According to PBEsol (partly with r2SCAN force constants) + T-matrix and Boltzmann transport, H on O's site in alpha-Ga2O3 in R-3c (charge +1, no free-carrier scattering, 1e20 defects/cm³, averaged over directions) (remark: the same calculation in r2SCAN missed its lab check on dopants that give free carriers) has a lattice thermal conductivity at 300 K (with only the defect's mass change) of 15.2 W/(m K).